{"compound": "hydroxyl-covered α-Al₂O₃(11̄02) bearing 4.1 bridging and 4.1 terminal OH per nm²", "system": "surface Al atom (bonded to 5 O, and to N of the adsorbate; 1.6 Å below the adsorbate-free surface's top heavy atom) beside intact adsorbed aniline, adsorbate coverage of 0.82 per nm²", "method": "PBEsol ΔSCF on r²SCAN+rVV10 geometries", "Al 2p3/2 core-level shift with respect to the substrate line [eV]": 0.04}